formula; space group; theory; net spin moment [μB per atom]
C8 Cr1 Ta8 V1; P4/m, No. 83; GGA-PBEsol; 0.06